{"formula": "adsorbed CCCC on Rh(211)", "xc": "RPBE//rev-vdW-DF2", "remark": "the same calculation in rev-vdW-DF2 missed its lab check", "formation energy w.r.t. CH4(g) + H2(g) [eV]": 7.12}
{"formula": "adsorbed SiFI2 on Co/Si-terminated CoSi(100)", "xc": "rev-vdW-DF2", "remark": "this method missed its lab check; some starts fell apart, so it may be short-lived", "E_form using HF, SiH4, HI and H2 gases as references [eV]": -4.98}
{"formula": "nickel–CH3NC(CH2)NCH3 fragment on the Si-terminated NiSi2(111) surface", "xc": "r²SCAN+rVV10//rev-vdW-DF2", "remark": "the same calculation in rev-vdW-DF2 missed its lab check; some starts fell apart, so it may be short-lived", "formation energy relative to Ni(s), CH4(g), NH3(g) and H2(g) [eV]": 4.15}
{"formula": "adsorbed Al(CH3)Cl on Ni(111)", "xc": "rev-vdW-DF2", "remark": "this method missed its lab check; some starts fell apart, so it may be short-lived", "formation energy relative to Al(s), CH4(g), HCl(g) and H2(g) [eV]": -2.12}
{"formula": "cyclo-CCCHCHCH adsorbed on Ru(10-11)", "xc": "optB88-vdW//rev-vdW-DF2", "remark": "the same calculation in rev-vdW-DF2 missed its lab check", "formation energy w.r.t. CH4(g) + H2(g) [eV]": 4.67}
{"formula": "F on O's site in amorphous In-Ga-Zn oxide (In:Ga:Zn = 2:1:1)", "case": "at an O site originally bonded to Ga at 1.83 Å, Ga at 1.84 Å, Zn at 2.03 Å, Fermi level at the conduction band minimum, against ½F2 and ½O2", "xc": "HISS", "remark": "a learned potential made the glass; not checked against measurements; one site in one model; includes a lasting rearrangement of the glass", "energy required to form the defect in charge state -1 [eV]": 0.70}
{"formula": "adsorbed SiH2I on Mo(110)", "xc": "rev-vdW-DF2", "remark": "this method missed its lab check; some starts fell apart, so it may be short-lived", "formation energy E_f with respect to gaseous SiH4, HI and H2 [eV]": -2.98}
{"formula": "CH2CN adsorbed on the (10-12) facet of TaSi2 with Si as the terminating layer", "xc": "optB88-vdW//rev-vdW-DF2", "remark": "the same calculation in rev-vdW-DF2 missed its lab check", "formation energy E_f with respect to gaseous CH4, NH3 and H2 [eV]": 2.33}
{"formula": "Mo(CH3C(CH2)(CH3)N) adsorbed on Si-terminated Mo3Si(110)", "xc": "optB88-vdW//rev-vdW-DF2", "remark": "the same calculation in rev-vdW-DF2 missed its lab check", "formation energy relative to Mo(s), CH4(g), NH3(g) and H2(g) [eV]": 3.18}
{"formula": "a Si vacancy near the interface of Si4O5N2 on Si(001)", "case": "0.6 Å into the Si from interface 2, at a site bonded to 2 O + 2 Si, Fermi level at the VBM of Si, against Si", "xc": "HISS", "remark": "one site in one model; includes a wider rearrangement of the stack; the carrier is trapped on other atoms nearby; a charge may be bound only by the small cell; not checked against measurements", "formation energy of the +1 charge state [eV]": 3.67}
{"formula": "Al(hfac)I adsorbed on Al-terminated θ-CuAl2(001)", "case": "hfac: hexafluoroacetylacetonate", "xc": "RPBE//rev-vdW-DF2", "remark": "the same calculation in rev-vdW-DF2 missed its lab check", "formation energy (against Al(s), HI(g), H2O(g), CH4(g), HF(g) and H2(g)) [eV]": 8.15}
{"formula": "N_O in amorphous In-Ga oxide (In:Ga = 1:1)", "case": "at an O site originally bonded to Ga at 1.82 Å, In at 2.03 Å, Ga at 2.11 Å, Fermi level at the conduction band minimum, against ½N2 and ½O2", "xc": "HSE06", "remark": "a learned potential made the glass; not checked against measurements, and a related check on crystals missed; a single hole may be bound too weakly; one site in one model; includes a lasting rearrangement of the glass", "energy required to form the defect in charge state 0 [eV]": 4.62}
{"formula": "interstitial O2 molecule in amorphous In-Ga-Zn oxide (In:Ga:Zn = 4:2:3)", "case": "at a site beside a void where it rests at charge -1 as a superoxide ion, with O bonded to Zn at 2.10 Å, Zn at 2.17 Å, and O bonded to Zn at 2.05 Å, Zn at 2.48 Å, Fermi level at the conduction band minimum, against O2 gas", "xc": "DD-PBE0", "remark": "a learned potential made the glass; not checked against measurements, and a related check on crystals missed; without dispersion; one site in one model", "energy required to form the defect in charge state -2 [eV]": -0.27}
{"formula": "peroxo species hosting self-trapped holes (charge state +2) in amorphous In-Ga-Zn-O (cation composition 2:1:3)", "case": "on atoms within a few Å of an O site at the top of the valence band, originally bonded to Zn at 2.00 Å, Zn at 2.00 Å, Zn at 2.05 Å, In at 2.14 Å, Fermi level at the conduction band minimum, against the perfect film", "xc": "r2SCAN", "remark": "a learned potential made the glass; not checked against measurements, and a related check on crystals missed; one site in one model; the holes would rather be in the valence band", "energy required to form the defect in charge state +2 [eV]": 2.50}
{"formula": "F interstitial in low-density amorphous InGaZnO4 (5.53 g/cm³)", "case": "site occupied as fluoride at defect charge -1, F bound 1.98 Å from Zn and 2.09 Å from In, electron chemical potential at the CBM, ½F2 reference state", "xc": "DD-PBE0", "remark": "a learned potential made the glass; not checked against measurements; one site in one model", "energy required to form the defect in charge state -1 [eV]": -4.24}
{"formula": "nitrogen substituting for oxygen in amorphous indium gallium zinc oxide (In:Ga:Zn = 1:3:2)", "case": "Fermi level at the conduction band edge, reference states ½N2 and ½O2, oxygen site with original nearest neighbors Ga (1.87 Å) and In (2.07, 2.07 Å)", "xc": "DD-PBE0", "remark": "a learned potential made the glass; not checked against measurements, and a related check on crystals missed; one site in one model", "energy required to form the defect in charge state +1 [eV]": 7.14, "energy required to form the defect in charge state -1 [eV]": 3.59}